Simulation summary

When a free-standing Hf0.5Zr0.5O2 slab (parent phase: tetragonal P42/nmc, orientation: (110), cation layers: 8) (indexed on a 3.6 × 3.6 × 5.2 Å cell, Hf and Zr in alternate planes, bare) is calculated with r2SCAN+rVV10 (remark: not checked against measurements; it may have no barrier to the lower form; only metastable), the relative energy (vs. this slab's lowest-energy structure found) is 115 meV per cation.
We ran r2SCAN+rVV10 on a free-standing (100) film of 8 cation layers cut from tetragonal (P42/nmc) HfO2 (indexed on a 3.6 × 3.6 × 5.2 Å cell, with 1 × (3 O replaced by 2 N) on each face per 37 Å² cell) (remark: not checked against measurements; it may have no barrier to the lower form; only metastable) and found that its relative energy (vs. this slab's lowest-energy structure found) is 55 meV per cation.